formula	symmetry	case	method	result	measured
(102) MgHg2CdTe4 surface	I-42m, #121	-	r²SCAN+rVV10	surface energy 0.34 J m-2	-
wurtzite magnesium selenide	-	-	hybrid DFT (HSE06)	calculated bandgap 3.64 eV	MgSe (zinc blende, F-43m): band gap = 4.05 eV (300 K)
BaThSb2	I41/amd	-	DFT (r2SCAN)	V/N 37.6 Å3/atom	-
CaAuP	P63/mmc	(11-24) surface	DFT (r2SCAN)	surface energy 0.79 J m-2	-
Ni7O8	Fm-3m, #225	-	r²SCAN+U	magnetization M 0.00 μB/atom	-
OsAl2	I4/mmm, #139	-	HSEsol	calculated bandgap 0.96 eV	-
Gd2NiO4	I4/mmm	-	r²SCAN+U	maximum on-site magnetic moment 6.83 Bohr magnetons; magnetic polarization J 0.00 T; ferromagnetic stabilization energy relative to the lowest competing magnetic order -58 meV per magnetic atom	-
PdCrSbO6	P4_2nm, #102	-	r²SCAN+U	magnetization M 0.00 μB/atom	-